Simulation summary

Ni₁₀La₃H₁₇ [No. 162] | GGA-PBEsol | calculated density: 6.61 g cm⁻³ | total DOS at the Fermi energy: 0.25 per eV per atom